{"compound": "Mg2Hg2SSe3", "space_group": "R3m", "method": "PBE0", "calculated lowest direct bandgap [eV]": 1.523}
{"compound": "Pb3GeO5", "space_group": "No. 215", "method": "PBEsol", "effective mass of electrons [mₑ]": 0.22}
{"compound": "SrPbHf2O6", "space_group": "Pmma", "system": "Pmma order with 33% unlike pairs", "method": "MACE-MPA-0 (machine-learned potential)", "E_form [eV/atom]": -3.15}
{"compound": "C8H9ClN2O3", "space_group": "No. 2", "method": "r²SCAN+D3(BJ)", "remark": "doubtful", "effective mass of electrons [mₑ]": 5.10}
{"compound": "FePtPdCu", "space_group": "No. 216", "method": "PBEsol", "density of states N(E) averaged over approximately EF ± 0.2 eV [states/eV per atom]": 0.680, "average vF [10⁵ m/s]": 3.289, "spin polarisation of the electronic states near the Fermi level [%]": -70.11, "largest atomic spin magnetic moment [μ_B]": 3.200}
{"compound": "Nb8V", "space_group": "No. 139", "system": "uniaxial [001] strain of -2.4%", "method": "r2SCAN", "atomic volume [Å^3/atom]": 17.4}
{"compound": "ScTaCoZn", "space_group": "No. 99", "method": "PBEsol", "E_form [eV/atom]": -0.20}
{"compound": "PtNi4", "space_group": "No. 87", "method": "LDA", "density of states N(E) averaged over approximately EF ± 0.2 eV [states/eV per atom]": 1.564, "spin polarisation of the electronic states near the Fermi level [%]": -71.21, "largest atomic spin magnetic moment [μ_B]": 0.619}